Simulation summary

Compound & Case & Method & Remark & Result \\
\hline
the gas-phase reaction ZrF4(PH3) → ZrF4 + PH3 & - & a collision-limit estimate on r2SCAN-D4//PBE0-D3(BJ) & not checked against measurements & log10 of an upper bound on the high-pressure rate constant in s⁻¹ (200 °C) 12.3; log10 of an upper bound on the high-pressure rate constant in s⁻¹ (300 °C) 13.1 \\
gas-phase reaction As(OiPr)3 → As(OiPr)2 + OiPr & - & a collision-limit estimate on PBE0-D3(BJ) & not checked against measurements & log10 of an upper bound on the high-pressure rate constant in s⁻¹ (200 °C) -14.5; log10 of an upper bound on the high-pressure rate constant in s⁻¹ (300 °C) -8.4; log10 of an upper bound on the high-pressure rate constant in s⁻¹ (400 °C) -4.1 \\
the gas-phase reaction SiCl3 → SiCl2 + Cl & - & a collision-limit estimate on PBE0-D3(BJ) & not checked against measurements & log10 of an upper bound on the high-pressure rate constant in s⁻¹ (200 °C) -15.8; log10 of an upper bound on the high-pressure rate constant in s⁻¹ (300 °C) -10.2; log10 of an upper bound on the high-pressure rate constant in s⁻¹ (400 °C) -6.3 \\
gas-phase reaction AuMe(py) → AuMe + pyridine & py: pyridine & a collision-limit estimate on r2SCAN-D4//PBE0-D3(BJ) & not checked against measurements & log10 of an upper bound on the high-pressure rate constant in s⁻¹ (200 °C) 2.4; log10 of an upper bound on the high-pressure rate constant in s⁻¹ (300 °C) 5.0; log10 of an upper bound on the high-pressure rate constant in s⁻¹ (400 °C) 6.9 \\
the gas-phase reaction Zr(MeCp)2Me(OMe) → Zr(MeCp)2(OMe) + Me & - & a collision-limit estimate on r2SCAN-D4//PBE0-D3(BJ) & not checked against measurements & log10 of an upper bound on the high-pressure rate constant in s⁻¹ (200 °C) -6.6; log10 of an upper bound on the high-pressure rate constant in s⁻¹ (300 °C) -2.3; log10 of an upper bound on the high-pressure rate constant in s⁻¹ (400 °C) 0.8 \\
gas-phase reaction AlEt2Cl → AlEtCl + Et & - & a collision-limit estimate on r2SCAN-D4//PBE0-D3(BJ) & not checked against measurements & log10 of an upper bound on the high-pressure rate constant in s⁻¹ (200 °C) -11.7; log10 of an upper bound on the high-pressure rate constant in s⁻¹ (300 °C) -6.1; log10 of an upper bound on the high-pressure rate constant in s⁻¹ (400 °C) -2.2 \\
gas-phase reaction TiCl3(hfac) → TiCl3 + hfac & hfac: hexafluoroacetylacetonato & a collision-limit estimate on PBE0-D3(BJ) & not checked against measurements & log10 of an upper bound on the high-pressure rate constant in s⁻¹ (200 °C) -18.3; log10 of an upper bound on the high-pressure rate constant in s⁻¹ (300 °C) -11.4; log10 of an upper bound on the high-pressure rate constant in s⁻¹ (400 °C) -6.7 \\
gas-phase reaction BH3(OH2) → BH3 + H2O & - & a collision-limit estimate on ωB97M-V//PBE0-D3(BJ) & not checked against measurements & log10 of an upper bound on the high-pressure rate constant in s⁻¹ (200 °C) 10.9; log10 of an upper bound on the high-pressure rate constant in s⁻¹ (300 °C) 11.9; log10 of an upper bound on the high-pressure rate constant in s⁻¹ (400 °C) 12.5 \\